Simulation summary

With DFT (r2SCAN), we obtain for the (0 1 0) AlB₂N₃ surface [Cc] (8.0 Å film) a surface energy of 2.42 J/m2.

Calculations on the (11-20) surface of Al5PAs3Sb [R3m] (6.0 Å film) with PET-MAD-S 1.6 (machine-learned potential) yield a surface energy of 0.81 J/m2.

Calculations on the (1 1 0) C49 zirconium disilicide surface (3.6 Å film) with DFT (PBEsol) yield a surface energy of 2.12 J/m2.

With DFT (LDA), we obtain for the (001) surface of PdSb2 [C2/c] (12.0 Å film) (remark: doubtful: it includes the strain energy of another functional's geometry) a surface energy of 0.89 J/m2.